Computed values

Si4GeC3 [P-43m]; DFT-PBE; highest Γ-point phonon frequency of the simulation cell: 639.6 cm^-1; alloy formation enthalpy from the F-43m parent compounds SiGe and SiC: 403.1 meV atom⁻¹
sinoite (disilicon dinitride oxide), (010)-oriented surface, 5.5 Å thick film; DFT-r2SCAN; surface energy per unit area: 2.26 J m⁻²